HSE06 gives LiLa2O2(AsO4) (space group P2/c) a computed Eg of 5.54 eV.